Compound	Symmetry	System	Method	Remark	Result
HfO₂ (hafnium oxide)	Pca2₁, no. 29	Mg(Hf)–Si(Hf) center	PBE0	some electrons of Mg_Hf–Si_Hf(-4) may be the host's own; Mg_Hf–Si_Hf(-4) may not be converged	association energy (positive = bound) for Mg(Hf)²⁻ + Si(Hf)²⁻ ⇌ (Mg(Hf)-Si(Hf))⁴⁻ -0.25 eV
Si2BP	I-42d	(101) surface, ending in half a plane of Si over P	DFT-r2SCAN	-	surface energy 1.81 J/m^2